VMoSe2Te2 in P-6m2, hexagonal, antimony atom occupying a vanadium lattice site, 1-in-4 replacement by MVS => near-Fermi-level density of states (DOS, window half-width ≈ 0.4 eV) 0.337 states/eV per atom, spin polarization P close to the Fermi level 13.74 %, M_tot per cell 3.57 μ_B, highest spin moment of any atom 1.286 μ_B
HfFeCoGa in F-43m, Ir substituting for Co, 1 in 8 by PBEsol => near-Fermi-level density of states (DOS, window half-width ≈ 0.4 eV) 0.459 states/eV per atom
intermetallic LaSc2In3 (101) in P4/mmm, tetragonal, film thickness 10.3 Å by optB88-vdW => near-Fermi-level density of states (DOS, window half-width ≈ 0.2 eV) 0.932 states/eV per atom
V3TeSe in Cmcm by LDA (remark: doubtful: it includes the strain energy of another functional's geometry) => ΔH_f -0.38 eV per atom
Cd2HgSSe2 in P1, triclinic by HSE06 => computed electronic band gap 1.04 eV
In5As2Sb3 in C2/m, monoclinic, neutral missing indium atom (site 3 of 3), simulation box of 30 atoms by r2SCAN => near-Fermi-level density of states (DOS, window half-width ≈ 0.4 eV) 0.433 states/eV per atom
intermetallic Ca3Zn2Cd2 in Immm, orthorhombic by PBEsol => polycrystalline longitudinal elastic wave velocity v_l 3.707 km s⁻¹, polycrystalline transverse sound velocity 2.017 km s⁻¹, Debye temperature derived from elastic moduli 228.8 K
intermetallic Hf2Nb2In in I4/mmm, tetragonal, magnesium atom occupying an indium lattice site, 1-in-5 replacement by PET-OMAD-S (machine-learned potential) => substitution energy E_sub 0.60 eV
tantalum tin platinum selenide TaSn2Pt2Se10 in P-3m1, trigonal, neutral tantalum antisite on the tin site, 45-atom cell, μ_i = μ_i(pure element) by HSE06+D3(BJ) (remark: doubtful: it includes the strain energy of another functional's geometry) => ΔE_f -0.87 eV
tantalum vanadium carbide Ta3V2C5 in C2/m, monoclinic, (100) slab, film thickness 8.9 Å by HSE06 => computed electronic band gap 0.00 eV
HfCoNi4 in F-43m, Au substituting for Ni, 1 in 16 by r2SCAN => unit cell dimension a 6.706 angstrom, ⟨d_NN⟩ (dopant site, 6-fold coordination) 2.463 angstrom, ΔV/V (per-atom volumes) 2.881 %
Ba2CN2I2 in C2/m, monoclinic by PBEsol (remark: doubtful) => electron band mass 0.87 m_e
MoTa2Ge2Si4 (001) in C2, monoclinic, film thickness 13.2 Å by r2SCAN+SOC (remark: doubtful: it includes the strain energy of another functional's geometry) => surface energy 1.98 J/m2
Cu2GeS2Se (010) in Imm2, orthorhombic, film thickness 22.4 Å by HISS => computed electronic band gap 1.13 eV
NaK2SbCl6 in R3, rhombohedral, cesium atom occupying a potassium lattice site (site 2 of 2), 1-in-8 replacement by HSE06 => computed max. energy gap near E_F 4.129 eV, computed energy gap between occupied and unoccupied states 4.129 eV
calcium manganese iodide Ca2MnI6, neutral missing manganese atom in a sheet, simulation box of 36 atoms by HSE06 => valence band maximum below the vacuum level 6.97 eV
Ba2Se3 in Cmc21, (010) surface, 13.2 Å film by HSE12 => computed minimum direct band gap 2.544 eV
magnesium carbide Mg2C3 in P21/c, monoclinic, fluorine atom occupying a carbon lattice site (2-fold site), 1-in-18 replacement by r2SCAN => M_tot per cell 1 μ_B, highest spin moment of any atom 0.228 μ_B
Hf3RhCo2Al3 in P-62m by r2SCAN => unit cell dimension a 6.965 angstrom, cell length c 3.374 angstrom, crystallographic density D_x 9.807 g/cc, average distance from each atom to its closest neighbor 2.584 angstrom, min. internuclear distance 2.493 angstrom
TiAl7 in Fm-3m, neutral Ti vacancy, 32-atom cell by PBEsol => near-Fermi-level density of states (DOS, window half-width ≈ 0.4 eV) 0.511 states/eV per atom
Al2Ga6P4Sb3As in Cm, monoclinic by PBEsol => computed electronic band gap 0.17 eV
yttrium lead nitride Y15PbN16 in Im-3m, cubic by r2SCAN => unit cell dimension a 9.815 angstrom
intermetallic BaNiSn in P213, cubic by PET-OMat-S (machine-learned potential) => B_0 43 GPa
yttrium scandium telluride YSc2Te4 in C2/m, monoclinic, (001) slab, film thickness 19.2 Å by PBEsol => surface energy 0.95 J/m2